Simulation summary

We ran DFT (PBEsol) on InTeS [Cmcm] and found that its formation enthalpy is -0.3 eV per atom.